Calculated properties

crystal & space group & case & experimental value & theory & remark & result \\
\hline
AgNbSe3 & Pnma & (001) surface & - & r2SCAN+rVV10 & - & surface energy per unit area 0.17 J/m² \\
rhombohedral moly disulfide & - & - & MoS2 (2H, P63/mmc): electronic permittivity = 15.2 (in the basal plane, 298 K, Lorentz oscillator reflectance fit) & r2SCAN meta-GGA & - & clamped-ion permittivity ε∞ computed with the r2SCAN functional 11.78 \\
ordered Ga0.5Al0.5Sb0.75As0.25(101) surface & C2 & - & - & r2SCAN meta-GGA & - & surface energy per unit area 0.62 J/m² \\
CuOTl & C2/m & - & - & r2SCAN+U & - & modulus of rigidity (G) 7 GPa; Young's modulus E 20 GPa \\
AlLiSi(001) surface & Cmmm & - & - & r2SCAN meta-GGA & - & surface energy per unit area 0.04 J/m² \\
Ba2SrNi3O9 & R-3c & temperature: 300 & - & r2SCAN+U+rVV10 & - & largest principal value of the r2SCAN+U BTE lattice thermal conductivity tensor at 300 K 2.45 W/m·K; directionally averaged isotopically pure lattice thermal conductivity κ_lat at 300 K from the Boltzmann transport equation with r²SCAN+U 1.88 W/m·K; r2SCAN+U BTE 4ph share of heat-carrying phonon scattering at T = 300 K 23.4 %; phonon mean free path at 50% cumulative lattice thermal conductivity at 300 K (BTE, r2SCAN+U) 5.7 nm; BTE-calculated LTC along the a axis at 300 K using r2SCAN+U 1.57 W/m·K; κ_lat,b (300 K, BTE, r²SCAN+U) 1.57 W/m·K \\
Mg3O4V & Pm-3m & temperature: 300, mass of: V, mass: 24.3 & - & Boltzmann equation in the hybrid HSE06, with V's mass set to 24.3 & without scattering by spins & average lattice thermal conductivity at 300 K from the Boltzmann transport equation (HSE06, mass of one element changed) 44.20 W/m·K; largest principal value of the HSE06 BTE lattice thermal conductivity tensor at 300 K after mass substitution on one element 44.20 W/m·K; phonon thermal conductivity κph in the lowest-κ direction at 300 K, from the Boltzmann equation with the HSE06 hybrid functional and a modified mass for one element 44.20 W/m·K; ratio of maximum to minimum directional lattice thermal conductivity at 300 K from the Boltzmann transport equation with HSE06 and a modified atomic mass for one element 1.00; directionally averaged lattice thermal conductivity of the isotopically pure crystal at 300 K from the Boltzmann transport equation using HSE06, with an altered atomic mass for one element 47.59 W/m·K; κ_lat(300 K) along the a axis from the BTE with HSE06 force constants and mass substitution on one element 44.20 W/m·K \\
O12Tl5V3 & C2/c & - & - & r2SCAN+U & - & modulus of rigidity (G) 26 GPa; Young's modulus E 70 GPa \\